{"compound": "Ta3Sb on amorphous SiO2", "method": "r2SCAN", "remark": "a learned potential made the glass", "effective work function (EWF) [eV]": 4.490, "work function of the separated electrode [eV]": 4.333, "unrelaxed interfacial separation energy per unit area [J m-2]": 0.730}
{"compound": "crystalline Ru3Zr electrode on ZrO2", "method": "r2SCAN", "remark": "a learned potential made the glass; this method failed its lab check", "effective work function (EWF) [eV]": 4.107}
{"compound": "crystalline NbTaC2 on amorphous Al2O3 with 7 O/nm² between them", "method": "r2SCAN", "remark": "a learned potential made the glass; this method failed its lab check", "effective work function (EWF) [eV]": 4.602}
{"compound": "crystalline Zr3HfN4 electrode on HfSiO4, with 7 interfacial O atoms per nm²", "method": "r2SCAN", "remark": "a learned potential made the glass; this method failed its lab check", "effective work function (EWF) [eV]": 4.585}
{"compound": "crystalline Ta3HfC4 electrode on Al2O3, with 4.5 interfacial O atoms per nm²", "method": "r2SCAN", "remark": "a learned potential made the glass; this method failed its lab check", "effective work function (EWF) [eV]": 4.113}
{"compound": "largely disordered La3Ti on amorphous HfO2", "method": "r2SCAN", "remark": "a learned potential made the glass; this method failed its lab check", "effective work function (EWF) [eV]": 3.251}
{"compound": "Mo3Ir electrode on HfSiO4", "method": "r2SCAN", "remark": "a learned potential made the glass; this method failed a lab check: effective work function on HfO₂", "effective work function (EWF) [eV]": 4.299}
{"compound": "LaZr electrode on SiO2", "method": "r2SCAN", "remark": "a learned potential made the glass", "effective work function (EWF) [eV]": 3.195, "work function of the separated electrode [eV]": 2.649}
{"compound": "Pb3W electrode on Al2O3", "method": "r2SCAN", "remark": "a learned potential made the glass; this method failed a lab check: effective work function on HfO₂", "effective work function (EWF) [eV]": 4.105}
{"compound": "crystalline Mo3Zr electrode on HfO2, with 7 interfacial O atoms per nm²", "method": "r2SCAN", "remark": "a learned potential made the glass; this method failed its lab check", "effective work function (EWF) [eV]": 4.109}
{"compound": "Ag3Hf electrode on Al2O3", "method": "r2SCAN", "remark": "a learned potential made the glass; this method failed a lab check: effective work function on HfO₂", "effective work function (EWF) [eV]": 3.932}
{"compound": "CuTc on amorphous SiO2", "method": "r2SCAN", "remark": "a learned potential made the glass", "effective work function (EWF) [eV]": 4.231, "work function of the separated electrode [eV]": 4.314, "unrelaxed interfacial separation energy per unit area [J m-2]": 0.842}
{"compound": "IrRh on amorphous Al2O3", "method": "r2SCAN", "remark": "a learned potential made the glass; this method failed a lab check: effective work function on HfO₂", "effective work function (EWF) [eV]": 4.899}
{"compound": "crystalline W3Ir electrode on HfO2, with 7 interfacial O atoms per nm²", "method": "r2SCAN", "remark": "a learned potential made the glass; this method failed its lab check", "effective work function (EWF) [eV]": 4.795}
{"compound": "largely disordered Ni3Sr electrode on Al2O3, with 2 interfacial O atoms per nm²", "method": "r2SCAN", "remark": "a learned potential made the glass; this method failed its lab check", "effective work function (EWF) [eV]": 3.585}
{"compound": "Cd3Ni electrode on Al2O3", "method": "r2SCAN", "remark": "a learned potential made the glass; this method failed a lab check: effective work function on HfO₂", "effective work function (EWF) [eV]": 3.801}
{"compound": "crystalline Ti3HfC4 on amorphous Al2O3 with 4.5 O/nm² between them", "method": "r2SCAN", "remark": "a learned potential made the glass; this method failed its lab check", "effective work function (EWF) [eV]": 3.849}
{"compound": "crystalline VAlN2 electrode on ZrO2, with 2 interfacial O atoms per nm²", "method": "r2SCAN", "remark": "a learned potential made the glass; this method failed its lab check", "effective work function (EWF) [eV]": 4.079}
{"compound": "crystalline Ni electrode on ZrO2, with 7 interfacial O atoms per nm²", "method": "r2SCAN", "remark": "a learned potential made the glass; this method failed its lab check", "effective work function (EWF) [eV]": 5.759}
{"compound": "Pt3Au electrode on ZrO2", "method": "r2SCAN", "remark": "a learned potential made the glass; this method failed a lab check: effective work function on HfO₂", "effective work function (EWF) [eV]": 5.015}
{"compound": "crystalline Nb3Mo electrode on HfO2", "method": "r2SCAN", "remark": "a learned potential made the glass; this method failed its lab check", "effective work function (EWF) [eV]": 3.926}
{"compound": "Lu3Mo electrode on Al2O3", "method": "r2SCAN", "remark": "a learned potential made the glass; this method failed a lab check: effective work function on HfO₂", "effective work function (EWF) [eV]": 3.281}
{"compound": "crystalline Ta3Ni electrode on HfSiO4, with 2 interfacial O atoms per nm²", "method": "r2SCAN", "remark": "a learned potential made the glass; this method failed its lab check", "effective work function (EWF) [eV]": 4.305}
{"compound": "InSi on amorphous HfO2", "method": "r2SCAN", "remark": "a learned potential made the glass; this method failed a lab check: effective work function on HfO₂", "effective work function (EWF) [eV]": 4.046}